GAM gives SrPd4Ag [F-43m] a D(E) averaged from about 0.4 eV below to about 0.4 eV above EF of 0.663 states/eV per atom.
r²SCAN gives Zr₃Rh₆Fe₂Co [C2/m, No. 12] (remark: not the ground state) a D(E) averaged from about 0.4 eV below to about 0.4 eV above EF of 0.554 states/eV per atom, a spin polarization around the Fermi energy of -68.72 % and a max. atomic spin moment ms of 3.376 μ_B.
LDA gives Y4AsBi2Sb [Cmmm] a D(E) averaged from about 0.4 eV below to about 0.4 eV above EF of 0.167 states/eV per atom and a ΔH_mix relative to Y₄AsSb₃ (Cmmm) and Y₄AsBi₃ (Cmmm) of 10.64 meV/atom.
r²SCAN predicts that CoNi₃Ga₄Ge₄ [I4̄2m, No. 121] (-3.6% [110] uniaxial strain) has a D(E) averaged from about 0.4 eV below to about 0.4 eV above EF of 0.448 states/eV per atom, an E(ε) − E(0) of 10.21 meV/atom and an axial stress under uniaxial loading (tensile positive) of -6.031 GPa.
HSE06 gives Cs4BiSb3N4 [Cm] (remark: doubtful: it relaxed to a cell whose proportions differ from the given one's by over 8%) a D(E) averaged from about 0.4 eV below to about 0.4 eV above EF of 0.526 states/eV per atom and a ΔH_mix relative to CsBiN (C2/m) and CsSbN (C2/m) of -1.061 meV/atom.
PBEsol predicts that HfFe₂Pd₉ [P3̄m1, No. 164] (remark: not the ground state) has a D(E) averaged from about 0.4 eV below to about 0.4 eV above EF of 0.860 states/eV per atom, a spin polarization around the Fermi energy of -37.63 %, a Hill-averaged shear modulus GH of 77.88 GPa, an isotropic Young's modulus in the Voigt–Reuss–Hill (VRH) scheme of 206.6 GPa, a highest zone-center phonon frequency of the computed cell of 235.7 1/cm and a max. atomic spin moment ms of 3.402 μ_B.
LDA predicts that Mg₂RhIn₃ [R3̄m, No. 166] has a D(E) averaged from about 0.4 eV below to about 0.4 eV above EF of 0.393 states/eV per atom.
vdW-DF-cx predicts that CrIr3 [R-3m] has a D(E) averaged from about 0.4 eV below to about 0.4 eV above EF of 0.767 states/eV per atom, a spin polarization around the Fermi energy of 37.53 % and a max. atomic spin moment ms of 1.723 μ_B.